Computed values

| formula | symmetry | case | method | result |
|---|---|---|---|---|
| TaPd | R-3m | - | SevenNet-0 (machine-learned potential) | heat of formation -0.12 eV per atom |
| Cs2InSb | P2_1/m | -1% [010] uniaxial strain | AM05 | reciprocal of the direction-averaged inverse hole effective mass 0.930 m0; strain energy 0.391 meV per atom; uniaxial stress (+ tensile, − compressive) -0.265 GPa |